Formula & Space group & Case & Method & Result \\
\hline
Zr₅NbC₅ & C2/m & (100) surface, 9.8 Å film & r²SCAN+SOC & electronic density of states near the Fermi level (within about 0.2 eV) 0.396 states/eV per atom \\
Fe₅O₈ & C2/m & - & DFT-r2SCAN & electronic density of states near the Fermi level (within about 0.4 eV) 0.261 states/eV per atom; spin polarisation near the Fermi level -77.45 %; highest spin moment of any atom 4.045 μ_B \\
Mg6AuZn & C2/m & Pt substituting for Au, 1 in 4 & MS-B86bl & electronic density of states near the Fermi level (within about 0.4 eV) 0.321 states/eV per atom \\
CoPt₂Cu & P4/mmm & (110) surface, 7.6 Å film & HLE17 & magnetization M 0.67 μB/atom \\